Calculated properties

1. LaCa<sub>4</sub> (R-3m): vdW-DF-C09 density of states N(E) averaged over approximately E<sub>F</sub> ± 0.2 eV 1.425 states/eV per atom
2. GaPd<sub>2</sub>La (R-3m): WC density of states N(E) averaged over approximately E<sub>F</sub> ± 0.2 eV 0.531 states/eV per atom, Fermi velocity averaged over the Fermi surface 5.253 10⁵ m/s